compound, space group, theory, atomic volume [Å3/atom]
Na2RbCs3As2, No. 156, HSE06 hybrid DFT, 40.7
Zr3Ti2N5, I4/mmm, GGA-PBEsol, 10.9
Ta2HfSiGe, No. 26, r2SCAN meta-GGA, 16.6
Ti2FeSi2, No. 12, r2SCAN meta-GGA, 13.8
FeCoPt6, Fm-3m, EAM (force field), 13.9
Au8PdMg2, No. 12, SevenNet-l3i5 (machine-learned potential), 17.6
Ag2Sc2C, No. 166, r2SCAN+rVV10, 17.1
AlCuRu2, No. 123, BEEF-vdW, 13.4
HgCd3Ca4Ge4, No. 121, PET-OMat-S (machine-learned potential), 24.5
Ga3CuFe2, No. 123, GGA-PBEsol, 12.3
Ga6Zr10N, No. 162, r2SCAN meta-GGA, 19.0
PdMn3Ti4, No. 123, SevenNet-0 (machine-learned potential), 13.8
Ag2ScY3, No. 123, r2SCAN meta-GGA, 25.6
V2ScLuO8, No. 82, GGA-PBEsol, 10.8
K4IBrCl2F4, No. 38, PET-MAD-S 1.6 (machine-learned potential), 24.0
Ti2Hf3Se8Te2, No. 8, r2SCAN+D3(BJ), 25.3